DFT results

crystal  case  functional  remark  shortest bond length Hf-O [Å]  longest bond length Hf-O [Å]  bond length Hf-O (to the adsorbate) [Å]
hydroxyl-covered m-HfO2(-111) with terminal OH at 2.3/nm², bridging OH at 2.3/nm² and H2O at 2.3/nm²  surface Hf atom (bonded to 6 O, and to O of the adsorbate; 1.9 Å below the adsorbate-free surface's top heavy atom) beside the adsorbed product of the step O-H* + AlMe2(OiPr) → O-AlMe(OiPr)* + CH4, coverage = 0.76/nm2  r2SCAN+rVV10  the product may have lower forms  2.06  2.22  2.29